DFT results

trigonal tellurium, Fᵢ⁰, 27-atom cell, from the pure elements by PBE+D3(BJ) (remark: doubtful) → defect formation enthalpy ΔHf -1.6 eV
AlGa₃O₆ [Cm, #8], V_O⁰ (site 4 of 6), 30-atom cell, from the pure elements by vdW-DF-cx (remark: doubtful: it includes the strain energy of another functional's geometry) → defect formation enthalpy ΔHf 5.0 eV
galena (PbS) [Fm-3m], neutral S vacancy, 32-atom cell, Pb-rich by SevenNet-l3i5 (machine-learned potential) → defect formation enthalpy ΔHf 0.8 eV
NaSbSeTe [R3m, #160], Se_Na⁰, 28-atom cell, from the pure elements by SevenNet-l3i5 (machine-learned potential) → defect formation enthalpy ΔHf 2.1 eV
NbTaC [P3m1, #156], Ta_Nb⁰, 27-atom cell, from the pure elements by r2SCAN → defect formation enthalpy ΔHf -0.1 eV
ZnMg₃O₄ [R3̄m, #166], Mg_Zn⁰, 32-atom cell, from the pure elements by PBE (remark: doubtful: it includes the strain energy of another functional's geometry) → defect formation enthalpy ΔHf -2.9 eV
Ti₂OSSe [P6̄m2, #187], V_Ti⁰ (3-fold site), 30-atom cell, from the pure elements by rev-vdW-DF2 → defect formation enthalpy ΔHf 2.6 eV
zirconium disulphide, V_S⁰ in a sheet, 36-atom cell, S-rich by PW91 (remark: doubtful: it includes the strain energy of another functional's geometry) → defect formation enthalpy ΔHf 2.9 eV